amorphous InGaZnO_x (In/Ga/Zn molar ratio 1/4/1), O atom (bonded to 2 Ga and 1 Zn; 3.44 Å from the defect) at an O vacancy holding two H (charge 0; as two H on metals; the missing O was bonded to 3 Ga; nearest metals Ga at 1.8 Å, Ga at 2.0 Å, Ga at 2.4 Å, Ga at 2.8 Å and Zn at 3.2 Å) by r2SCAN (remark: such values missed their lab check; a learned potential made the glass) -> quadrupole coupling C_Q of ¹⁷O 5.02 MHz, field-gradient asymmetry η 0.67
otherwise Cl-covered Si(001)-(2×1) with SB steps (rebonded), reaction Cl* + H* → HCl(g) (recombinative desorption) at two neighbouring rebonded atoms at a step's foot (Si-Cl and Si-H), 4.73 nm² surface cell by r2SCAN+rVV10 (remark: the saddle may be that of another motion) -> zero-point correction to the activation barrier -0.05 eV
perovskite BaTiO3, (001) film at -2% biaxial strain, space group P4mm, pseudocubic axes a ≤ b by LDA (remark: not checked against measurements) -> lattice constant a 3.869 Å, lattice constant b 3.869 Å, lattice constant c 4.057 Å, volume per formula unit 60.73 Å³, mean bond angle at the anions that join octahedra 174.0 degrees
BPSG with an atomic ratio B:P:Si = 3:2:14 (modeled as Si28B6P4O75), one triplet O2 molecule, at one cell's bottleneck, in a ring of 5 Si, 1 B, 1 P and 7 O atoms, centred 1.99 Å from the nearest atom of the undisturbed glass, closest contact O to O 2.50 Å by r2SCAN+rVV10 (remark: not checked against measurements; the glass is a bond-switching model; the search can miss sites where the gas takes an electron or reacts) -> barrier to permeation (highest point of the easiest path through the glass, relative to the free gas) 0.46 eV, barrier to diffusion (highest point of the easiest path through the glass, relative to the lowest site) 0.71 eV, zero-point correction to the barrier to permeation 0.05 eV
beta-Ga2O3 (space group C2/m), Zn on Ga's site, in its lowest form at each charge by r2SCAN (remark: not checked against measurements) -> lowest principal value of the elastic dipole (positive if it expands the crystal) (charge -1, Fermi level at the valence band top) 4.0 eV, middle principal value of the elastic dipole (positive if it expands the crystal) (charge -1, Fermi level at the valence band top) 4.4 eV, highest principal value of the elastic dipole (positive if it expands the crystal) (charge -1, Fermi level at the valence band top) 5.1 eV
RbCu4S3 (space group P4/mmm, #123), at the r2SCAN equilibrium geometry by PBEsol + Boltzmann transport with a constant mean free path (remark: not checked against measurements) -> transverse orbital magnetoresistance Δρ/ρ (averaged over three axes, with field times mean free path at 100 T nm) 0.77 %, transverse orbital magnetoresistance Δρ/ρ (averaged over three axes, with field times mean free path at 1000 T nm) 29 %, longitudinal orbital magnetoresistance Δρ/ρ (averaged over three axes, with field times mean free path at 100 T nm) 0.20 %, longitudinal orbital magnetoresistance Δρ/ρ (averaged over three axes, with field times mean free path at 1000 T nm) 3.2 %
amorphous InGaZnO_x (In/Ga/Zn molar ratio 4/1/1), O atom (bonded to 3 In and 1 Ga; 3.41 Å from the defect) at interstitial H (charge -1; as H on metal; nearest metals In at 1.8 Å, In at 2.0 Å, In at 2.4 Å, In at 3.2 Å and In at 3.6 Å) by r2SCAN (remark: not checked against measurements; a learned potential made the glass; the structure isn't a minimum in HSE06; usually not the lowest form at this charge; includes a lasting rearrangement of the glass; without the cell's charged background, about 0.2 eV higher per unit of positive charge; with the core hole its sign may differ) -> initial-state O 1s binding-energy shift (relative to its element's mean in the defect-free film) 0.04 eV, initial-state O 1s binding-energy shift (relative to the same atom without the defect) -0.13 eV
additional N atom in a-Ta2N, averaged over cells, tunneling neglected by RPBE + harmonic transition-state theory on rescaled r2SCAN geometries and vibrations (remark: not checked against measurements; exchange with the host's own atoms wasn't searched, and may be easier; for H in metallic glasses such barriers are mostly above the measured ones; a learned potential made the glass; may be off by several orders of magnitude) -> log10 of the diffusivity in m²/s (25 °C) -38.0, log10 of the diffusivity in m²/s (100 °C) -31.7, log10 of the diffusivity in m²/s (400 °C) -20.4
non-crystalline InGaZnO4 formed by cooling at 270 kelvin per picosecond, O atom (neighbours Ga at 1.80 Å (which has 4 O), Zn at 1.93 Å (5 O), In at 2.10 Å (6 O)), quenched, defect-free, sample ID 2, 1 eV broadening applied, energy calibrant: measured ZnO peak by r2SCAN with a full core hole (remark: such values missed their lab check; a learned potential made the glass) -> onset of the O K-edge absorption (where the cross-section reaches 0.25 Mb) 531.93 eV, centroid of the O K-edge absorption (over 528 to 548 eV) 538.67 eV, peak energy of the O K-edge absorption (1st of 2 peaks) 536.6 eV, peak energy of the O K-edge absorption (2nd of 2 peaks) 541.9 eV
zinc(II) oxide (ZnO), Mn on the Zn site, Q = +2, S = 3/2, point group ~Cs by r2SCAN on HSE06 geometries -> net spin on all the Mn atoms 2.75 electrons, net spin on all the O atoms 0.20 electrons, net spin on all the Zn atoms 0.05 electrons
a-InZnO (In:Zn = 1:5), O atom (bonded to 4 Zn; 3.36 Å from the defect) at an O vacancy (charge 0; the missing O was bonded to 4 Zn; nearest metals Zn at 1.4 Å, Zn at 1.7 Å, Zn at 2.1 Å, Zn at 2.5 Å and Zn at 3.6 Å) by HSE06 on r2SCAN geometries (remark: such values missed their lab check; a learned potential made the glass; the sign means little, as η is near 1) -> quadrupole coupling C_Q of ¹⁷O 3.84 MHz
H interstitial in amorphous In-Ga-Zn-O (In:Ga:Zn = 3:2:1), structure 3, 174 atoms per cell by DD-PBE0 (remark: a learned potential made the glass; the activation energy is too high, to judge by measurements) -> long-range migration barrier from the deepest site (charge +1) 1.48 eV
amorphous SiCN:H dielectric whose H atomic fraction is 39% (represented by Si36N22C28H54), reaction Si-N + NH3 → Si-NH2 + H-N of one molecule with one Si-N bond, attack on Si with 2 N and 2 C neighbours at one 1.77 Å bond selected for a low-lying transition state, the departing N having 1 H and 2 Si neighbours at 116° and 118° to the bond by r2SCAN on r2SCAN+rVV10 geometries (remark: the same calculation in r2SCAN+rVV10 missed its lab check on reaction energies; the glass is a bond-switching model) -> reaction energy (from the free gas and the empty glass, negative if favourable) -0.06 eV
amorphous HfO2 with 6.7 OH per nm², reaction Hf(NMe2)4 → HfC8H24N4(H)* (in which the surface's O-H bond parts, with what it took from the surface in brackets; Hf(NMe2)4 = tetrakis(dimethylamido)hafnium) at a full inhibitor layer of pyrrole (bound by pyrrole + OH* → C4H4N* + H2O; 3.3 per nm²), 1.19 nm² cell, gas at 10 Pa by transition-state theory on optB88-vdW//r2SCAN+rVV10 (remark: not checked against measurements; from a constrained structure, not a true saddle; one patch of a glass that a learned potential made; the top may be a constrained point on the way into the layer; with estimated vibrations) -> Arrhenius activation energy of the reaction from the adsorbed state (250 °C) 0.44 eV, log10 of the rate constant of the reaction from the adsorbed state in s⁻¹ (250 °C) 3.4, log10 of the reverse rate constant in s⁻¹ (250 °C) 3.1, log10 of the forward rate per site in s⁻¹, ignoring the reverse reaction (250 °C) -0.6
the transition state of the gas-phase ligand exchange WF6 + AlH3 → WHF5 + AlH2F, singlet path, step 2 of 2 by ωB97X-D3(BJ) -> magnitude of the imaginary frequency 188 cm-1, W-Al distance (additional bond between the two reactants) 3.02 Å, W-Al Mayer bond order (additional bond between the two reactants) 0.13, F-Al distance (additional bond between the two reactants) 2.44 Å, F-Al Mayer bond order (additional bond between the two reactants) 0.13, total Hirshfeld charge on the first reactant's atoms -0.14 e
reaction Ru(EtCp)2* → Ru(cyclo[C(CHCH3)CHCHCHCH])(EtCp)* + H* on Ru(0001) precovered with 5.0 O per nm², surface cell area 1.59 nm² by harmonic transition-state theory on RPBE//rev-vdW-DF2 (remark: the barrier may be too high, as the path starts above the reactants' lowest state; may be too fast, as any rise to the separated fragments isn't counted; the reactant is unbound in this method, so this means little) -> log10 of the forward rate constant in s⁻¹ (200 °C) 4.3, log10 of the forward rate constant in s⁻¹ (300 °C) 5.8, log10 of the forward rate constant in s⁻¹ (400 °C) 6.9
isolated neutral Zn–Rh diatomic system, lowest-energy state found, zero impact parameter, as a function of c.m. collision energy by scalar-relativistic PBE0 (remark: not checked against measurements) -> distance of closest approach (at 1 eV) 1.882 Å, distance of closest approach (at 3 eV) 1.764 Å, distance of closest approach (at 10 eV) 1.562 Å, distance of closest approach (at 30 eV) 1.334 Å, distance of closest approach (at 100 eV) 1.070 Å, distance of closest approach (at 300 eV) 0.835 Å
ring-C6 adsorbed on Ni/Si-terminated NiSi(111), ring-C6: a ring of bare carbon atoms by rev-vdW-DF2 (remark: this method missed its lab check; the surface itself rearranges) -> formation energy (against CH4(g) and H2(g)) 10.47 eV
reaction CH3* + O* → CH2* + OH* on the Mo(321) surface by harmonic transition-state theory on RPBE//rev-vdW-DF2 -> log10 of the forward rate constant in s⁻¹ (200 °C, per site at unit coverages) -0.3, log10 of the forward rate constant in s⁻¹ (300 °C, per site at unit coverages) 2.0, log10 of the forward rate constant in s⁻¹ (400 °C, per site at unit coverages) 3.6, log10 of the backward rate constant in s⁻¹ (300 °C, per site at unit coverages) 7.8
single Sn-for-Mo substitution 2.4 Å under the terminating Si plane of Mo3Si(110) by BEEF-vdW on rescaled rev-vdW-DF2 geometries (remark: the same calculation in rev-vdW-DF2 missed its lab check on pure metals; metastable, as a structure with a displaced host atom lies lower) -> substitution energy (Sn taken from solid α-Sn, Mo returned to solid Mo) 2.87 eV, segregation energy (from the like site 4.1 Å deep, negative if this site is favored) -0.03 eV
coherently strained Zr on Hf(0001) by PBEsol (remark: the same calculation in r2SCAN+rVV10 missed its lab check on wetting) -> energy per atom to add monolayer 1 from the unstrained bulk metal (negative if it wets) -0.08 eV, energy per atom to add monolayer 2 from the unstrained bulk metal 0.02 eV, energy per atom to add monolayer 3 from the unstrained bulk metal -0.01 eV, change in surface energy from the first monolayer, against the bulk metal -0.15 J/m², binding energy per atom of the first monolayer against free atoms (positive if bound) 6.87 eV, energy per atom to bury the first monolayer under the substrate's top layer 0.11 eV
3C-SiC (space group F-43m), Pb on C's site, neutral by HSE06 (partly with r2SCAN force constants) + T-matrix (remark: not checked against measurements) -> resonant phonon-scattering frequency 3.0 THz
gaseous GaMe(NMe2)2, name: bis(dimethylamido)(methyl)gallium by ωB97M-V without VV10//ωB97X-D3(BJ) -> dipole moment 0.22 D
gas-phase reaction e + CrOBr2 → CrBr2 + O⁺ + 2e by r2SCAN-D4//ωB97X-D3(BJ) (remark: not checked against measurements) -> thermochemical threshold energy at 0 K 18.90 eV